Calculated properties

tantalum disulphide, nanosheet, two monolayers in the same orientation, sulfur above sulfur / r²SCAN+rVV10 / work function: 5.1 eV
carbon, nanosheet, bilayer, 0° twist, C at the hollow site / rev-vdW-DF2 (remark: doubtful) / work function: 4.5 eV